| compound | system | functional | remark | mean formation energy per adsorbate at 9.3 per nm², against CH4(g) and H2(g) [eV] | mean formation energy per adsorbate at 10.3 per nm², against CH4(g) and H2(g) [eV] |
|---|---|---|---|---|---|
| adsorbed CH3C on the Ru/Si-terminated (110) surface of CsCl-type RuSi | 0.97 nm² cell | RPBE//rev-vdW-DF2 | not checked against measurements | 3.22 | 3.39 |